{"compound": "Ni2Fe", "space_group": "I4/mmm", "method": "LDA", "remark": "doubtful: it includes the strain energy of another functional's geometry", "formation energy from the elements [eV per atom]": 0.01}